BiTe2 (No. 12), 2D slab, 3-layer | rVV10 | cleavage energy Ecl 0.5 J/m^2
HfSe3 (No. 11), 2D slab, 3-layer | r2SCAN+D3(BJ) | cleavage energy Ecl 0.4 J/m^2
ScSe2 (P-1), sheet, 3 layers | r2SCAN+D3(BJ) | cleavage energy Ecl 0.4 J/m^2
As2Se3 (No. 12), 2D slab, 1 layer thick | rev-vdW-DF2 | cleavage energy Ecl 0.4 J/m^2
ordered HfS1.5Se0.5 (No. 164), 2D slab, 2-layer | HSE06+D3 | cleavage energy Ecl 0.3 J/m^2
CdBr2 (No. 166), 2D slab, 1 layer thick | r2SCAN+D3(BJ) | cleavage energy Ecl 0.2 J/m^2
ZnPS3 (R-3), sheet, 1 layer | r2SCAN+D3(BJ) | cleavage energy Ecl 0.3 J/m^2
PtSe2 (No. 166), 2D slab, 3-layer | rev-vdW-DF2 | cleavage energy Ecl 0.3 J/m^2
YHBrI (No. 160), 2D slab, 1 layer thick | PET-OMat-S+D3(BJ) (machine-learned potential) | cleavage energy Ecl 0.3 J/m^2
In2TeSe (P-3m1), sheet, 1 layer | MACE-MPA-0+D3(BJ) (machine-learned potential) | cleavage energy Ecl 0.3 J/m^2
Al2Se3 (No. 156), 2D slab, 3-layer | r2SCAN+D3(BJ) | cleavage energy Ecl 0.6 J/m^2
TiS2I2 (No. 2), 2D slab, 2-layer | vdW-DF-C09 | cleavage energy Ecl 0.3 J/m^2
Mg2CoBr6 (No. 162), 2D slab, 1 layer thick | r2SCAN+rVV10 | cleavage energy Ecl 0.2 J/m^2
Hf2TaSe4Te2 (C2/m), sheet, 1 layer | rVV10 | cleavage energy Ecl 0.4 J/m^2
MoReS3Te (No. 31), 2D slab, 4-layer | r2SCAN+D3(BJ)-ATM | cleavage energy Ecl 0.4 J/m^2
ZrSn2S5Se (No. 8), 2D slab, 2-layer | rVV10 | cleavage energy Ecl 0.4 J/m^2